[LDA on PBEsol geometries] Co (space group P6_3/mmc, No. 194), hydrogen atoms inserted at random interstitial positions, 12.0 per 100 host sites, ferromagnetic initial configuration: mean size of an atom's magnetic moment = 1.31 μB, largest size of an atom's magnetic moment = 1.56 μB